Simulation summary

With r²SCAN, we obtain for TaTiW2 (Pmma) (2 + 2 superlattice) an average DOS within approximately ±0.4 eV of the Fermi level of 1.117 states/eV per atom.
With r²SCAN, we obtain for CoCuPtAl2 (Pmm2) (1 + 1 superlattice) an average DOS within approximately ±0.4 eV of the Fermi level of 0.484 states/eV per atom.
With LDA, we obtain for Ta4MoWFe2 (P4/mmm) (2 + 2 superlattice) an average DOS within approximately ±0.4 eV of the Fermi level of 0.745 states/eV per atom, a spin polarisation near the Fermi level of 10.48 % and a local orbital moment on the most magnetic species of 0.047 μ_B.
With PBEsol, we obtain for BaPtGaSnGe (Aem2) (1 + 1 superlattice) an average DOS within approximately ±0.4 eV of the Fermi level of 0.353 states/eV per atom.
Calculations on RuSn2 (I4/mcm) with v2-sregTM yield an average DOS within approximately ±0.4 eV of the Fermi level of 0.661 states/eV per atom.
Calculations on MgCoPtIn (P4/mmm) (1 + 1 superlattice) with LAK yield an average DOS within approximately ±0.4 eV of the Fermi level of 0.449 states/eV per atom.
Calculations on VMoWSi3C6 (P3m1) (2 + 2 superlattice) with r²SCAN yield an average DOS within approximately ±0.4 eV of the Fermi level of 0.404 states/eV per atom.
With HSE06, we obtain for Mo2Ag2CuAl3 (P4mm) (remark: doubtful: the average over energy may be far from the value at the Fermi level itself, and can even change the other way) an average DOS within approximately ±0.4 eV of the Fermi level of 0.378 states/eV per atom.
Calculations on TaRh2Ni (Amm2) with WC (remark: doubtful: the average over energy may be far from the value at the Fermi level itself, and can even change the other way) yield an average DOS within approximately ±0.4 eV of the Fermi level of 0.713 states/eV per atom.
Calculations on Ti3Ge (Pm-3n) with HSE06 yield an average DOS within approximately ±0.4 eV of the Fermi level of 0.973 states/eV per atom.
With r²SCAN, we obtain for ordered HfRuSi0.5Ge0.5 (P-6m2) (1 + 1 superlattice) an average DOS within approximately ±0.4 eV of the Fermi level of 0.602 states/eV per atom.
With r²SCAN, we obtain for ordered Pd3Se0.5S0.5 (C2/m) (2 + 2 superlattice) an average DOS within approximately ±0.4 eV of the Fermi level of 0.504 states/eV per atom.